Computed values

Q: What does r2SCAN+rVV10 give for perovskite-type CaTiO3 with 2 Bi and 1 vacancy, both on the Ca sublattice, per 8 formula units (configuration: lowest-energy found, stress: none, space group: Pm) (remark: not checked against measurements)?
A: The mean Bi–X distance (X = bonded atom) is 2.467 angstrom, the minimum bond length around Bi is 2.336 angstrom, the Bi effective coordination number is 8, the maximum Bi displacement from the ideal position is 0.33 angstrom, the mean Ca–X distance (X = bonded atom) is 2.471 angstrom and the minimum bond length around Ca is 2.303 angstrom.